First-principles data

## P3 Pd2 S1 in C2/c, No. 15, wavelength: 630, thickness: 500, diameter: 5, bias: 0, gap: G0W0, bands: semilocal
a photodiode's simulation (drift-diffusion, with G0W0's gap and AMSET on r2SCAN's bands) results
quantum efficiency η at λ = 630 nm: 100 %